Computed values

We ran MACE-MPA-0 (machine-learned potential) on the (0001) facet of Fe<sub>2</sub>Mn [P-3m1] (17.9 Å film) (remark: not the ground state) and found that its surface energy is 2.82 J/m².
We ran DFT (PBEsol) on the (100) facet of NbWSi<sub>4</sub> [Cmmm] (4.6 Å film) and found that its work function is 4.33 eV.
We ran DFT (PBEsol) on a hafnium-for-tantalum substitution (HfTa) in Ta<sub>2</sub>O<sub>5</sub> [Pbam] (1 in 8) (remark: doubtful) and found that its substitution energy is 0.56 eV.
When the (010) surface of Sc5InN6 [Cmmm] (20.5 Å film) is calculated with DFT (PBE), the theoretical smallest direct gap is 0.349 eV.
We ran DFT (PBE) on Ga5AlP6 [Cm] and found that its formation energy is -0.46 eV per atom.
We ran DFT (PBE) on cubic BaSnO<sub>3</sub> and found that its lattice constant a is 4.189 Å. When it is measured, a = 4.116 Å (cubic).
We ran HSE06@PBE on the (010) facet of monoclinic NaOH (6.7 Å film) and found that its ionization energy is 5.54 eV.
When a substitutional manganese atom (MnNi) in Ni [Fm-3m] (3.7% Mn) is calculated with DFT (PBEsol), the lattice constant a is 3.470 Å, the mean distance from the doped site to its 12 nearest neighbours is 2.454 Å and the change in volume per atom is 0.542 %.
We ran DFT (PBEsol) on ThSbTe [P4/nmm] and found that its density of states within about 0.2 eV of the Fermi level is 0.497 states/eV per atom.
When a free-standing 2D crystal of 2H-WSSe (2 layers) is calculated with r2SCAN+D3(BJ) (remark: doubtful), the ionization energy is 5.84 eV.
When a free-standing 2D crystal of NbWS<sub>2</sub>Te<sub>2</sub> [Cm] (2 layers) is calculated with r2SCAN+rVV10 (remark: doubtful), the work function is 4.95 eV.
When the (110) facet of rock salt CeS (11.9 Å film) is calculated with DFT (PBEsol), the work function is 2.45 eV. As measured, CeS (phase not stated) has a work function of 3.66 eV (1500 K, thermionic emission).
When a neutral missing phosphorus atom (VP) (site 3 of 4) in In<sub>6</sub>AlP<sub>7</sub> [I-4m2] (28-atom cell) is calculated with DFT-LDA, the mean outward shift of the defect site's first shell of neighbours is -0.143 Å and the largest shift of a host atom is 0.693 Å.
We ran DFT (PBE) on the (110) facet of ordered GaP<sub>0.5</sub>As<sub>0.5</sub> [Pmc2<sub>1</sub>] (3.4 Å film) and found that its electron affinity is 3.44 eV.
When the (001) facet of bronze-phase TiO<sub>2</sub> (12.5 Å film) is calculated with DFT-LDA, the electron affinity is 4.83 eV. In experiments on TiO2 (phase not stated), the electron affinity is 4.2 eV (approximate, solar cell photoanode).
We ran DFT (PBE) on the (110) facet of TiCrN<sub>2</sub> [P4/mmm] (6.2 Å film) (remark: doubtful: it includes the strain energy of another functional's geometry) and found that its surface energy is 1.08 J/m².
We ran vdW-DF-C09 on the (110) facet of Rb<sub>3</sub>BrI<sub>2</sub> [P4/mmm] (9.1 Å film) and found that its ionization energy is 4.71 eV.
We ran DFT (PBEsol) on a neutral gallium-on-arsenic antisite (GaAs) in Sc<sub>2</sub>Ta<sub>2</sub>GaAs [F222] (36-atom cell, from the pure elements) (remark: doubtful: it includes the strain energy of another functional's geometry) and found that its formation energy is 1.53 eV.
We ran SCAN on a selenium-for-tellurium substitution (SeTe) in Mo<sub>3</sub>TlTe<sub>3</sub> [P6<sub>3</sub>/m] (16.7% Se) and found that its theoretical gap between filled and empty levels is 0.000 eV.
When a nitrogen-for-oxygen substitution (NO) in NbOCl<sub>3</sub> [P-42<sub>1</sub>m] (25% N) is calculated with r2SCAN+rVV10, the net spin moment of the cell is 1 μB and the largest spin moment on one atom is 0.684 μB.
When the (001) facet of pseudobrookite-type MgTi<sub>2</sub>O<sub>5</sub> (10.1 Å film) is calculated with DFT (PBE), the surface energy is 1.06 J/m².
When Li3Cu2O4 [C2/m] is calculated with DFT (PBE), the density of states within about 0.4 eV of the Fermi level is 0.282 states/eV per atom and the largest spin moment on one atom is 0.277 μB.
When a (11-20) thin film of CaAl<sub>2</sub>Si<sub>2</sub> (about 8 Å thick, with Li for the outermost Ca) is calculated with DFT (PBE), the density of states within about 0.2 eV of the Fermi level is 0.422 states/eV per atom.
When the (11-20) facet of GaAl<sub>2</sub>P<sub>2</sub>As [P3m1] (7.8 Å film) is calculated with revPBE+D3(BJ), the ionization energy is 5.41 eV.
When ordered Sc<sub>0.5</sub>In<sub>0.5</sub>N [P4/mmm] is calculated with DFT (PBEsol), the lattice constant a is 3.220 Å and the lattice constant c is 4.607 Å.
When WTi3C4 [C2/m] is calculated with revTPSS, the density of states within about 0.4 eV of the Fermi level is 0.270 states/eV per atom.
We ran DFT (PBE) on a neutral indium-on-lithium antisite (InLi) in Li<sub>2</sub>LuIn [Fm-3m] (32-atom cell) and found that its mean outward shift of the defect site's first shell of neighbours is 0.109 Å and its largest shift of a host atom is 0.126 Å.
When HfTiTe10 [Amm2] is calculated with PBE+D3(BJ), the formation energy is -0.37 eV per atom.
When ordered MgS<sub>0.5</sub>Se<sub>0.5</sub> [R-3m] is calculated with DFT (PBEsol), the lattice constant a is 3.758 Å and the lattice constant c is 36.81 Å.
When a neutral Ga vacancy (site 3 of 3) in In3Ga5As8 [Amm2] (32-atom cell) is calculated with DFT (PBEsol), the theoretical gap between filled and empty levels is 0.000 eV.
When the (0001) facet of RhPd<sub>2</sub> [P-3m1] (13.5 Å film) is calculated with MACE-MPA-0 (machine-learned potential), the surface energy is 1.32 J/m².
We ran DFT (PBE) on Sb substituting for Si in α-cristobalite SiO2 [P41212] (1 in 8) and found that its lattice constant a is 5.120 Å, its lattice constant c is 7.449 Å, its mean distance from the doped site to its 4 nearest neighbours is 1.991 Å and its change in volume per atom is 5.656 %.